Within HSE06 hybrid DFT, the La-C pair (La_Hf–C_O) in HfO2 in Pca21 (charge 0, spin 1/2, on the O site with 4 Hf at a mean 2.18 Å, about C1 symmetry, nucleus: O with 4 Hf at 2.13 to 2.40 Å, 2.52 Å from the atom with the most spin) (remark: the electron may be partly the host's own) is found to have an isotropic ¹⁷O HFCC of -22.9 MHz, an anisotropic ¹⁷O hyperfine coupling constant b (A∥ = a + 2b) of -7.75 MHz, an e²qQ/h for ¹⁷O of -1.06 MHz, an electric field gradient asymmetry parameter of 0.69, an atomic spin population (Voronoi partitioning) of 0.048 electrons and a site-projected net spin of s character (PAW sphere) of 0.003 electrons.
The Si-Al pair (Si_Zr–Al_Zr) in baddeleyite (ZrO2) (charge 0, spin 1/2, about C1 symmetry, nucleus: O with 1 O at 2.12 Å and 3 Zr at 2.16 to 2.22 Å, with the most spin) was studied in HSE06 hybrid DFT (remark: a lower, rearranged state exists), where its isotropic ¹⁷O HFCC equals -83.6 MHz, its anisotropic ¹⁷O hyperfine coupling constant b (A∥ = a + 2b) equals -91.8 MHz, its e²qQ/h for ¹⁷O equals -8.23 MHz, its electric field gradient asymmetry parameter equals 0.10, its atomic spin population (Voronoi partitioning) equals 0.571 electrons and its site-projected net spin of s character (PAW sphere) equals 0.014 electrons.
The vacancy-Si pair (V_O–Si_Al) in theta-Al2O3 in C2/m (charge 0, spin 1/2, on the Al site with 4 O at a mean 1.77 Å and the O site with 3 Al at a mean 1.79 Å, about C1 symmetry, nucleus: O with 1 Si at 1.70 Å and 2 Al at 1.88 to 1.94 Å, 4.27 Å from the atom with the most spin) was studied in HSE06 hybrid DFT, where its isotropic ¹⁷O HFCC equals -45.6 MHz, its anisotropic ¹⁷O hyperfine coupling constant b (A∥ = a + 2b) equals -4.80 MHz, its atomic spin population (Voronoi partitioning) equals 0.031 electrons, its site-projected net spin of s character (PAW sphere) equals 0.005 electrons and its spin-up minus spin-down p occupation in the atom's PAW sphere equals 0.018 electrons.
Within HSE06 hybrid DFT, the Y-Sr pair (Y_Hf–Sr_Hf) in HfZrO4 in Pc (polar orthorhombic phase, Hf and Zr in alternate (001) planes, charge 0, spin 1/2, about C1 symmetry, nucleus: O with 2 Zr at 2.11 to 2.13 Å, 1 O at 2.30 Å and 1 Sr at 2.45 Å, with the most spin) (remark: a lower, rearranged state exists) is found to have an isotropic ¹⁷O HFCC of -51.7 MHz, an anisotropic ¹⁷O hyperfine coupling constant b (A∥ = a + 2b) of -107 MHz, an e²qQ/h for ¹⁷O of -11.8 MHz, an electric field gradient asymmetry parameter of 0.19, an atomic spin population (Voronoi partitioning) of 0.691 electrons and a site-projected net spin of s character (PAW sphere) of 0.011 electrons.